formula	space group	theory	remark	surface energy [J/m2]
(10$\bar{1}$3)-oriented Cu$_{2}$SiSe$_{3}$ surface	P3$_{1}$, no. 144	r2SCAN+D4	may be polar	0.54